{"formula": "orthorhombic PdF4", "sg": "Fdd2", "case": "p-type transport", "xc": "HSE06 + SOC", "remark": "The holes are so heavy that they may hop rather than move in bands, which the calculation assumes", "thermoelectric power at 600 K and a carrier density of 1e+18 cm⁻³ [uV/K]": 848, "thermoelectric power at 600 K and a carrier density of 1e+19 cm⁻³ [uV/K]": 650, "thermoelectric power at 600 K and a carrier density of 1e+20 cm⁻³ [uV/K]": 452, "thermoelectric power at 600 K and a carrier density of 1e+21 cm⁻³ [uV/K]": 255}
{"formula": "rhombohedral ZnMnTeSe", "sg": "R3m", "case": "at 300 K", "xc": "r2SCAN+rVV10", "single-grain lattice thermal conductivity κl (a axis, 100 nm grain) [W/(m·K)]": 5.6, "lattice thermal conductivity along the b axis within a single 100 nm grain [W/(m·K)]": 5.6, "lattice thermal conductivity along the c axis within a single 100 nm grain [W/(m·K)]": 3.9}
{"formula": "orthorhombic In3GaF6", "sg": "Fmmm", "case": "negative charge carriers (e⁻)", "xc": "r2SCAN + SOC", "thermoelectric power at 600 K and a carrier density of 1e+18 cm⁻³ [uV/K]": -634, "thermoelectric power at 600 K and a carrier density of 1e+19 cm⁻³ [uV/K]": -436, "thermoelectric power at 600 K and a carrier density of 1e+20 cm⁻³ [uV/K]": -246, "thermoelectric power at 600 K and a carrier density of 1e+21 cm⁻³ [uV/K]": -85}
{"formula": "monoclinic Be2Sn2As3P", "sg": "C2", "xc": "r2SCAN", "remark": "signs depend on the cell's orientation", "r63 [pm/V]": 0.33, "r22 [pm/V]": 0.00}